Computed values

B₂AsP (I4̄2d) / DFT (r2SCAN) / magnetic moment 0.00 μB per atom
fluorite-type tin dioxide / DFT (r2SCAN) / magnetic moment 0.00 μB per atom